First-principles data

1. NbW₂VC₄ [Cmm2]: PET-OMat-S (machine-learned potential) lowest Γ-point phonon frequency excluding acoustic modes (imaginary reported as negative) 175.2 1/cm